| formula | space group | case | functional | result |
|---|---|---|---|---|
| Ni2CN | P4/mmm | fixed V2CN cell | DFT-PBE | mean nearest-neighbor separation 2.068 Å; ⟨dNN⟩ (Ni site, 6-fold coordination) 2.069 Å |
| Al3Ta3As8 | P-6 | fixed Al3V3As8 cell | DFT-PBEsol | mean nearest-neighbor separation 2.448 Å; ⟨dNN⟩ (Ta site, 5-fold coordination) 2.563 Å |